Calculated properties

Li2MgS2 (Pmn21)
functional: r²SCAN
formation energy: -1.55 eV/atom

NdPd4Sb12 (Im-3)
functional: r²SCAN
formation energy: -0.31 eV/atom

Na2LiAlAs2 (Ibam)
functional: r2SCAN+rVV10
formation energy: -0.75 eV/atom

Ni3Mn2F10 (C2/m)
functional: GGA-PBE
formation energy: -1.92 eV/atom

Ir2TiGa (Fm-3m)
functional: GGA-PBE
formation energy: -0.66 eV/atom

RbMg8Se8Br (Amm2)
functional: r2SCANh
formation energy: -1.54 eV/atom

LiCu3O4 (C2/m)
functional: r2SCAN+rVV10
formation energy: -0.99 eV/atom

Tl3Cu8S7 (Pmm2)
functional: r²SCAN
formation energy: -0.31 eV/atom

CsTl (I4/mmm)
functional: GGA-PBE
formation energy: -0.11 eV/atom

Y2TeI4 (C2/m)
functional: r²SCAN
formation energy: -1.56 eV/atom

Ca13Ni2Zn3 (Immm), non-spin-polarized
functional: r²SCAN
formation energy: -0.07 eV/atom

Li2Tl (R-3m)
functional: r²SCAN
formation energy: -0.16 eV/atom

Re3B (Pnma)
functional: GGA-PBE
formation energy: -0.19 eV/atom

Pd4Sn7Bi (P-43m)
functional: r²SCAN
formation energy: -0.30 eV/atom

CaBiO2I (P21/m)
functional: r2SCAN+rVV10
formation energy: -2.01 eV/atom

Mn2B (P6222)
functional: r²SCAN
formation energy: -0.28 eV/atom
measured: Mn2B (tetragonal, I4/mcm): formation enthalpy -91.6 kJ/mol (298 K)

Ruddlesden-Popper distrontium titanate
functional: r2SCAN+U
formation energy: -3.37 eV/atom
measured: formation enthalpy -2287.4 kJ/mol, or -3.3868 eV/atom (298 K)

FeBr3 (Pnnm)
functional: r2SCAN+U+rVV10
formation energy: -0.60 eV/atom
measured: FeBr3 (R-3): formation enthalpy -268.2 kJ/mol, or -0.6949 eV/atom (298 K)

NbTc2Al (Fm-3m)
functional: r²SCAN
formation energy: -0.41 eV/atom

NaMnPd2O6 (C2/m)
functional: r2SCAN+U
formation energy: -1.18 eV/atom

orthorhombic SrSnO3 (Pnma)
functional: r2SCANh
formation energy: -2.48 eV/atom

Li2CdO2 (P-3m1)
functional: r2SCAN+rVV10
formation energy: -1.73 eV/atom

rock-salt scandium monoarsenide (Fm-3m)
functional: r²SCAN
formation energy: -1.59 eV/atom
measured: formation enthalpy -65.2 kcal/mol, or -1.41 eV/atom (NaCl structure)

CaGdRu2O6 (Pmn21)
functional: r²SCAN
formation energy: -2.23 eV/atom